cubic BN, interstitial Ni (Niᵢ), zero net charge by PBEsol (remark: rough, as a distortion around the defect is nearly unstable) → bond-stretching force constant k between Ni and its nearest N neighbor 33.3 eV/Å², bond-stretching force constant between nickel and its 2nd closest nitrogen atom 23.9 eV/Å², Ni–N stretching force constant for the 3rd nearest N atom 20.6 eV/Å², harmonic nickel–boron stretch constant for the 2 closest boron atoms 13.6 eV/Å², bond-stretching force constant k between Ni and its 4th closest N atom 13.3 eV/Å², Ni–B stretching force constant for the 3rd nearest B atom 7.3 eV/Å²